Task: estimate the GGA-PBEsol result for SmB5C (P4mm, no. 99) ((001)-plane biaxial strain: +1%).
Answer: a 4.169 angstrom, unit-cell parameter c 3.890 angstrom, density ρ 5.314 g/cc, ⟨d_NN⟩ 1.804 angstrom, shortest C–X distance (X in the first shell) 1.539 angstrom and distance from carbon to the furthest atom in its first coordination sphere 1.676 angstrom

Task: estimate the PET-OMat-S (machine-learned potential) result for LuCo5 (P6/mmm).
Answer: volume per atom 13.4 A^3/atom

Q: What does TPSS give for Y2Pt (Pnma, no. 62) (remark: doubtful: it includes the strain energy of another functional's geometry)?
A: The ΔE_f is -0.88 eV per atom.

Q: What does MACE-MPA-0 (machine-learned potential) give for Ni7Zn3 (C2/m)?
A: The ΔE_f is -0.13 eV per atom.

Q: What does SevenNet-l3i5 (machine-learned potential) give for ordered FeIn0.2Al0.8 (P4/mmm, no. 123)?
A: The shear modulus (VRH average) is 80.73 GPa, the Young's modulus (Voigt–Reuss–Hill average) is 211.2 GPa, the elastic constant C11 is 257.6 GPa, the elastic constant C12 is 136.8 GPa, the elastic constant C13 is 152.9 GPa and the elastic constant C33 is 251.1 GPa.

Q: What does GGA-PBEsol give for AgCu (P4/mmm) (-2.25% uniaxial strain along [110])?
A: The volume per atom is 14.0 A^3/atom.

Task: estimate the GGA-PBEsol result for Co3Ni4 (C2/m, no. 12).
Answer: ΔE_f 0.00 eV per atom

Q: What does DFT-LDA give for C7H8Cl2O4 (C2, no. 5)?
A: The electron effective mass m* is 5.02 m_e.